{"compound": "ZnInGaO4", "space_group": "R3m", "system": "chromium atom occupying a gallium lattice site (CrGa)", "method": "the study of a defect (r2SCAN, along one configuration coordinate)", "defect emission linewidth (FWHM) at room temperature [eV]": 0.65, "total Huang-Rhys (HR) factor of the defect centre": 14.4}
{"compound": "Tb(SeO3)Cl", "space_group": "Pnma", "method": "r2SCAN+rVV10", "remark": "4f levels left out", "calculated E_gap [eV]": 4.92}
{"compound": "Nb2C", "space_group": "P-3m1", "system": "dilute limit of Al doping", "method": "r²SCAN", "solution energy of Al on the C site [eV]": 3.78, "C-site substitutional solution enthalpy of Al at solute saturation [eV]": 4.83, "change in supercell volume on replacing one carbon atom with aluminum [Å³]": 10.8}
{"compound": "Sr2PdAl2", "space_group": "Immm", "system": "(100) facet", "method": "the study of adsorption in HSE06 (starting from r2SCAN's structures)", "HSE06 ΔE_ads(O) [eV]": -2.409}
{"compound": "Ba2YGaTe5", "space_group": "Cmc21", "method": "an optimally tuned hybrid (PBE-based, with a spin-orbit correction)", "calculated smallest vertical gap minus fundamental gap at the optimally tuned hybrid level [eV]": 0.00}
{"compound": "TiMoN2", "space_group": "Pmmn", "system": "(001) facet", "method": "r²SCAN", "E_ads(F) from r2SCAN [eV]": -1.631}
{"compound": "KPt5", "space_group": "P6/mmm", "method": "r²SCAN", "shear modulus G [GPa]": 73, "elastic modulus (E) [GPa]": 190}
{"compound": "SrP2O6", "space_group": "P21/c", "method": "HSE", "calculated minimum direct band gap [eV]": 7.50, "calculated Eg^SOC [eV]": 7.48, "volumetric mass density [g cm⁻³]": 3.20, "decomposition energy (negative if stable) [meV per atom]": -24, "measured": "SrP2O6 (amorphous): optical gap = 6.8 eV (metaphosphate glass, thin sample, edge at 180 nm, VUV transmission edge), density = 3.2 g/cm³ (metaphosphate glass)"}